## Si: the Si(001) surface with 1 As, 2 B and 1 H added, structure b623df
r2SCAN meta-GGA results
energy relative to the initial configuration: -4.99 eV

## Cs3BrCl2 (P4/mmm)
r²SCAN+rVV10 results
ΔE_f: -2.24 eV/atom

## UAuBi2 (P4/nmm)
r2SCAN meta-GGA results
ΔE_f: -0.31 eV/atom

## Li2PtAl (F-43m), (110) facet
DFT (PBE) results
vacuum work function: 3.87 eV

## CsTlF2 (P21/m)
r²SCAN+rVV10 results
net spin moment: 0.00 μB per atom

## Ca3TlN (Pm-3m)
r²SCAN+rVV10 results
average volume per atom: 23.5 Å3/atom

## YCu2PbP2 (P-3m1)
r2SCAN meta-GGA results
ΔE_f: -0.66 eV/atom

## Sc3Ni4 (I4/mmm)
a learned potential, on a structure that the potential relaxed and DFT didn't results
MLIP-relaxed volume (no DFT relaxation): 14.86 Å3/atom
MLFF formation energy E_form of the MLFF-optimised structure without DFT re-optimisation: -0.431 eV/atom
MLIP energy above competing phases (MLIP-relaxed structure, no DFT relaxation): 83 meV per atom

## La2CuNbO6 (P21/c)
HSE06 hybrid DFT results
calculated band gap: 2.73 eV

## Y8N7 (Fm-3m)
r²SCAN+rVV10 results
average volume per atom: 15.6 Å3/atom

## AcGaGe (P6/mmm), (20-23) facet
r2SCAN meta-GGA results
vacuum work function: 3.56 eV

## Y3Si5/Si interface at a doping concentration of 3 × 10²⁰ cm⁻³
DFT (PBEsol) results
work per unit area to separate the interface into two free surfaces: 2.84 J/m²
penetration of E_F into the bands of the slab: 0.00 eV

## 3R-CuInO2
r2SCAN meta-GGA results
calculated density: 6.39 g cm⁻³
signed distance to the hull of all other phases (positive above): 21 meV per atom
E_coh per atom: 4.32 eV/atom

## K-doped (10^18.5 cm⁻³) SnS alloyed with 50% SnSe and grown at 700 °C with an anion share of 0.9
VASP (PBEsol) results
log₁₀ of the valence-band hole concentration in cm⁻³: 20.23
compensating charge density (log10 of the value in cm⁻³): 14.66
chemical-potential supersaturation: -0.448 eV

## Lu2MgOs (Fm-3m)
r²SCAN+rVV10 results
calculated density: 11.61 g cm⁻³
signed distance to the hull of all other phases (positive above): 23 meV per atom
E_coh per atom: 5.12 eV/atom
electronic density of states at the Fermi level N(E_F): 0.54 per eV per atom

## Os3Pd on Os(0001) at 300 °C and 100 Pa
RPBE results
lowest swap energy with the first subsurface layer: 1.25 eV
O + H activation energy E_a: 1.78 eV
activation barrier for OH + H: 1.07 eV

## NaLiCl2 (R-3m)
r2SCAN meta-GGA results
r2SCAN electronic dielectric constant: 2.60

## NaAcTe2 (R-3m)
r²SCAN+rVV10 results
average volume per atom: 36.3 Å3/atom

## Sr2CoO4 (I4/mmm)
r²SCAN+U results
calculated density: 5.38 g cm⁻³
electronic density of states at the Fermi level N(E_F): 0.09 per eV per atom

## GaSe, doped with 10^17.3 cm⁻³ Be and 10^19.5 cm⁻³ Te, grown at 900 °C with anion share 0.85
VASP (PBEsol) results
log₁₀ of the valence-band hole concentration in cm⁻³: 15.88
compensating charge density (log10 of the value in cm⁻³): 17.26
log₁₀ solid solubility (cm⁻³): 18.38
chemical-potential supersaturation: -0.265 eV

## CsRbPtGe (P21/m), (210) facet
r²SCAN+rVV10 results
vacuum work function: 2.08 eV

## Ni3Be (Pm-3m), no spin
DFT (PBE) results
ΔE_f: -0.15 eV/atom

## CeThN2BrCl (P4mm), (001) surface
r2SCAN meta-GGA results
specific surface energy: 0.12 J/m²

## Cu2InAlO4 (C2/c)
HSE06 hybrid DFT results
calculated band gap: 2.47 eV

## LiAcRh4 (P-6m2)
r2SCAN meta-GGA results
calculated band gap: 0.00 eV

## TbNiGe3 (Cmmm)
r2SCAN meta-GGA results
ΔE_f: -0.62 eV/atom

## Lu2CBr2 (R-3m)
r²SCAN+rVV10 results
calculated density: 7.90 g cm⁻³
signed distance to the hull of all other phases (positive above): -76 meV per atom
E_coh per atom: 5.52 eV/atom

## SrAuSn3 (I4mm), (101) surface
DFT (PBE) results
specific surface energy: 0.45 J/m²

## Zr2RuPtAs2 (P21/m)
DFT (PBEsol) results
calculated density: 10.56 g cm⁻³
electronic density of states at the Fermi level N(E_F): 0.15 per eV per atom

## CsCl-type LaZn, (210) facet
DFT (PBE) results
specific surface energy: 0.93 J/m²

## GaN alloyed with 5% AlN, C-doped to 10^16.65 cm⁻³ and grown at 1050 °C with an anion share of 0
VASP (PBEsol) results
Fermi energy at 300 K: 0.445 eV
acceptor level above the valence band maximum: 0.405 eV

## Pb3TiO6 (R3)
r²SCAN+rVV10 results
calculated band gap: 1.70 eV